Simulation summary

We ran HISS on a C dangling bond (backed by three Si) with added Br near the interface of SiO2 on the polar faces of 4H-SiC (1.0 Å into the 4H-SiC from interface 2, the C face, (000-1), of 4H-SiC against SiO2) (remark: one site in one model; the site was built around H, so may be tight; a lower structure may be missing; not checked against measurements) and found that its binding energy (positive if bound) relative to a free Br atom (charge 0 before and after) is 0.52 eV, its binding energy (positive if bound) relative to a free Br atom (Fermi level at the VBM of 4H-SiC) is 0.52 eV, its binding energy (positive if bound) relative to a free Br atom (Fermi level at mid-gap of 4H-SiC) is 0.52 eV and its binding energy (positive if bound) relative to a free Br atom (Fermi level at the CBM of 4H-SiC) is -0.96 eV.